First-principles data

Within PBEsol on r2SCAN geometries, Ag diffusion via vacancies in titanium disilicide (TiSi2) (space group Fddd) (substitutional on the Si site, paired with a Si vacancy, a < b < c setting, chemical potentials limited by the elemental phases or spontaneous vacancy formation, competing compounds neglected) (remark: the same calculation in r2SCAN missed its lab check; diffusion in real samples may be far faster) is found to have a Ti-rich activation energy for diffusion via equilibrium vacancies of 2.41 eV and a Si-rich activation energy for diffusion via equilibrium vacancies of 3.41 eV.

Within PBEsol on r2SCAN geometries, Al migration by the vacancy mechanism in NbN (space group P-6m2) (on N's site, paired with a vacancy of N, rich limits set by the pure elements or spontaneous vacancies, ignoring other compounds) (remark: the same calculation in r2SCAN missed its lab check; an upper bound; diffusion in real samples may be far faster) is found to have a Nb-rich activation energy for diffusion via equilibrium vacancies of 4.60 eV and a N-rich activation energy for diffusion via equilibrium vacancies of 7.26 eV.

Within PBEsol on r2SCAN geometries, V_Hf migration in hafnium metal (Hf) (space group P6_3/mmc) (diffusion of the material's own atoms) is found to have a diffusion activation energy at the equilibrium vacancy concentration of 3.27 eV.

Within optB86b-vdW on r2SCAN geometries, Rh diffusion via vacancies in nickel monoaluminide (NiAl) (space group Pm-3m) (Al-substitutional, in a pair with V_Al, rich limits at Δμ_i = 0 or zero vacancy formation energy, whichever is reached first, without other compounds) (remark: the same calculation in r2SCAN missed its lab check; a lower, disordered structure isn't counted; an upper bound; diffusion in real samples may be far faster) is found to have a Ni-rich activation energy for diffusion via equilibrium vacancies of 2.58 eV and an Al-rich activation energy for diffusion via equilibrium vacancies of 3.64 eV.

Co diffusion via vacancies in molybdenum monophosphide (MoP) (space group P-6m2) (Mo-substitutional, in a pair with V_Mo, rich limits at Δμ_i = 0 or zero vacancy formation energy, whichever is reached first, without other compounds) was studied in optB86b-vdW on r2SCAN geometries (remark: the same calculation in r2SCAN missed its lab check; diffusion in real samples may be far faster), where its Mo-rich activation energy for diffusion via equilibrium vacancies equals 5.87 eV and its P-rich activation energy for diffusion via equilibrium vacancies equals 4.50 eV.

Ga diffusion via vacancies in nickel monosilicide (NiSi) (space group Pnma) (Si-site species + V_Si pair, cell setting b < a < c, chemical-potential range cut off by elemental precipitation or spontaneous vacancies, stability against other compounds not imposed) was studied in r2SCAN (remark: this method missed its lab check; an upper bound; diffusion in real samples may be far faster), where its Ni-rich activation energy for diffusion via equilibrium vacancies equals 2.23 eV and its Si-rich activation energy for diffusion via equilibrium vacancies equals 3.18 eV.

Ni diffusion via vacancies in tantalum mononitride (TaN) (space group P-6m2) (Ta-substitutional, in a pair with V_Ta, rich limits at Δμ_i = 0 or zero vacancy formation energy, whichever is reached first, without other compounds) was studied in r2SCAN (remark: this method missed its lab check; a lower path may be missing; diffusion in real samples may be far faster), where its Ta-rich activation energy for diffusion via equilibrium vacancies equals 5.98 eV and its N-rich activation energy for diffusion via equilibrium vacancies equals 3.33 eV.

Co migration by the vacancy mechanism in WC (space group P-6m2) (on C's site, paired with a vacancy of C, rich limits set by the pure elements or spontaneous vacancies, ignoring other compounds) was studied in optB86b-vdW on r2SCAN geometries (remark: the same calculation in r2SCAN missed its lab check; diffusion in real samples may be far faster), where its W-rich activation energy for diffusion via equilibrium vacancies equals 4.38 eV and its C-rich activation energy for diffusion via equilibrium vacancies equals 4.87 eV.

Within optB86b-vdW on r2SCAN geometries, Ge diffusion via vacancies in moly disilicide (MoSi2) (space group I4/mmm) (Si-substitutional, in a pair with V_Si, rich limits at Δμ_i = 0 or zero vacancy formation energy, whichever is reached first, without other compounds) (remark: the same calculation in r2SCAN missed its lab check; may not be converged with the cell's size; diffusion in real samples may be far faster) is found to have a Mo-rich activation energy for diffusion via equilibrium vacancies of 2.04 eV and a Si-rich activation energy for diffusion via equilibrium vacancies of 2.73 eV.

Al diffusion via vacancies in copper (Cu) (space group Fm-3m) (substitutional on the Cu site, paired with V_Cu) was studied in optB86b-vdW on r2SCAN geometries (remark: the same calculation in r2SCAN missed its lab check on differences between solutes), where its diffusion activation energy at the equilibrium vacancy concentration equals 1.78 eV and its Q at fixed vacancy concentration equals 0.64 eV.

W migration by the vacancy mechanism in Ta2C (space group P-3m1) (on Ta's site, paired with a vacancy of Ta, rich limits set by the pure elements or spontaneous vacancies, ignoring other compounds) was studied in RPBE on r2SCAN geometries (remark: the same calculation in r2SCAN missed its lab check; diffusion in real samples may be far faster), where its Ta-rich activation energy for diffusion via equilibrium vacancies equals 8.76 eV and its C-rich activation energy for diffusion via equilibrium vacancies equals 7.76 eV.

Ti diffusion via vacancies in hafnium mononitride (HfN) (space group Fm-3m) (Hf-substitutional, in a pair with V_Hf, rich limits at Δμ_i = 0 or zero vacancy formation energy, whichever is reached first, without other compounds) was studied in RPBE on r2SCAN geometries (remark: the same calculation in r2SCAN missed its lab check; diffusion in real samples may be far faster), where its Hf-rich activation energy for diffusion via equilibrium vacancies equals 4.58 eV and its N-rich activation energy for diffusion via equilibrium vacancies equals 3.82 eV.